Simulation summary

DFT (r2SCAN) run on YMgAl4 (F-43m) finished: lattice constant a = 7.750 Å, volumetric mass density = 3.155 g/cc, average distance from each atom to its closest neighbor = 2.897 Å; vs experimental value: YMgAl4 (MgZn2 type, P63/mmc): density 3.48 g/cm³ (X-ray density, X-ray diffraction)
hybrid DFT (HSE06) run on YNiAlGa (Cmc21, #36) finished: cell volume per atom = 17.4 Å³/atom
DFT (r2SCAN) run on μ-Nb6Co7 (R-3m, #166), under 5 GPa pressure finished: calculated energy gap = 0.00 eV
r²SCAN+rVV10 run on FrAgSnCl2F4 (C2, #5), -0.8% biaxial strain parallel to (001) (remark: doubtful) finished: hole effective mass m_h* harmonically averaged over directions = 6.274 m₀
DFT-LDA run on BaAg2SbSi (I4mm, #107) finished: cell volume per atom = 22.8 Å³/atom
rev-vdW-DF2 run on FePdSe4 (C2/m), spins 120° spiral finished: maximum local spin moment = 1.180 μB
r²SCAN+D3(BJ) run on Sc5SbS4Te5 (P3m1) finished: E_form = -1.47 eV per atom
DFT (PBEsol) run on Ag2ScAlSTe3 (P1, #1) finished: E_form = -0.55 eV per atom
hybrid DFT (HSE06) run on Ba3Sc2Cr2As2O5 (I4/mmm, #139) finished: magnetization M = 0.00 μB per atom
rVV10 run on C10H9IN2O (P-1, #2) (remark: doubtful) finished: conduction-band effective mass = 2.76 m₀
DFT (r2SCAN) run on CoAl2Si2 (C2/m, #12) finished: cell volume per atom = 13.9 Å³/atom
DFT (PBEsol) run on Y2MnZn4Ga3 (P-4m2, #115) finished: lowest Γ-point phonon frequency excluding acoustic modes (imaginary reported as negative) = 67.57 cm^-1